{"compound": "orthorhombic PbO (100) grown on orthorhombic GeS (100)", "method": "r2SCAN+rVV10 with HSE06 band edges", "band offset VBM(PbO) − VBM(GeS) [eV]": -0.46, "band offset CBM(PbO) − CBM(GeS) [eV]": 0.75}
{"compound": "cubic CoCr2O4 (100) grown on rhombohedral CuRhO2 (01-12)", "method": "r2SCAN+rVV10 with HSE06 band edges", "band offset VBM(CoCr2O4) − VBM(CuRhO2) [eV]": -0.59, "band offset CBM(CoCr2O4) − CBM(CuRhO2) [eV]": 0.97}
{"compound": "monoclinic Ba2Bi2O5 (10-1) grown on cubic AlP (110)", "method": "r2SCAN+rVV10 with HSE06 band edges", "band offset VBM(Ba2Bi2O5) − VBM(AlP) [eV]": 0.44, "band offset CBM(Ba2Bi2O5) − CBM(AlP) [eV]": 0.90}
{"compound": "cubic AlP (110) grown on tetragonal Ga2AsP (100) [zincblende (110)]", "method": "r2SCAN+rVV10", "remark": "not checked against measurements", "band offset VBM(AlP) − VBM(Ga2AsP) [eV]": -0.96, "band offset CBM(AlP) − CBM(Ga2AsP) [eV]": -0.47}
{"compound": "cubic InAs (110) grown on rhombohedral MgPSe3 (0001)", "method": "r2SCAN+rVV10 with HSE06 band edges", "band offset VBM(InAs) − VBM(MgPSe3) [eV]": 1.51, "band offset CBM(InAs) − CBM(MgPSe3) [eV]": -1.20}
{"compound": "zircon-type ZrSiO4 (110) grown on orthorhombic Ge2ON2 (110)", "method": "r2SCAN+rVV10 with HSE06 band edges", "band offset VBM(ZrSiO4) − VBM(Ge2ON2) [eV]": -1.93, "band offset CBM(ZrSiO4) − CBM(Ge2ON2) [eV]": 0.10}
{"compound": "zinc-blende BeTe (110) grown on tetragonal CuGaSe2 (110)", "method": "r2SCAN+rVV10 with dielectric-dependent hybrid r2SCAN band edges", "band offset VBM(BeTe) − VBM(CuGaSe2) [eV]": -0.01}
{"compound": "cubic InP (110) grown on cubic Ge (110)", "method": "r2SCAN+rVV10 with HSE06 band edges", "band offset VBM(InP) − VBM(Ge) [eV]": -0.92, "observed": "the interface of Ge with InP: valence band offset = 0.64 eV (Ge's edge is the higher, photoemission)"}